Calculated properties

Within DFT (r2SCAN), NbRb3O4 (I-42m) is found to have a directionally averaged hole effective mass (harmonic mean) of 3.856 mₑ.

Within DFT (r2SCAN), CuPtCo4 (Pmm2) is found to have a N(E) within ~0.2 eV of EF of 0.663 states/eV per atom, a spin polarization P close to the Fermi level of -61.95 % and a largest local magnetic moment (spin contribution) of 2.097 Bohr magnetons.

Within SevenNet-l3i5 (machine-learned potential), Zn3BeSe2Te2 (Pmm2) is found to have a ΔHf of -0.57 eV/atom.

Ru9Mo (P-6m2) was studied in DFT-PBEsol, where its D_calc equals 12.37 g/cm^3, its mean nearest-neighbor separation equals 2.635 Å, its unit-cell parameter a equals 2.701 Å, its cell length c equals 21.37 Å and its avg. NN distance at the Mo site (12 neighbors) equals 2.705 Å.

Within DFT (LDA), Sc2Se2Te (Immm) (+0.5% biaxial strain in the (001) plane) is found to have a total energy per atom referenced to zero strain of 0.470 meV per atom and a direction-averaged in-plane stress σip (positive for tension) of 0.653 GPa.

Y4SeO2 (R-3m) (biaxial ε∥ = -0.5%, (11-20) plane) was studied in PET-OMat-S (machine-learned potential), where its V/N equals 19.6 A^3/atom.

InBPAs (R3m) was studied in DFT (r2SCAN), where its N(E) within ~0.2 eV of EF equals 0.244 states/eV per atom and its mean Fermi velocity ⟨vF⟩ equals 7.509 10⁵ m/s.

NiPtPdTe6 (P312) was studied in DFT-PBEsol, where its V/N equals 23.4 A^3/atom.